DFT results

Formula, System, Theory, Remark, "Standard deviation over sites beside voids of the formation energy (charge 0, as two hydroxyls) [eV]", "Standard deviation over sites beside voids of the formation energy (charge 0, as a whole molecule) [eV]"
H2O/2OH defect from one additional water molecule in reduced-density a-InGaZnO4 (5.24 g/cm³), "Fermi level at the conduction band minimum, against water vapour", HISS, "a learned potential made the glass; not checked against measurements, and a related check on crystals missed; without dispersion", 0.21, 0.24